| formula | symmetry | theory | calculated min. direct gap [eV] |
|---|---|---|---|
| K₄HF₃ | #221 | DFT (PBEsol) | 4.747 |
| Li8TiSnO8 | Amm2 | GW (G0W0 from r2SCAN) | 6.095 |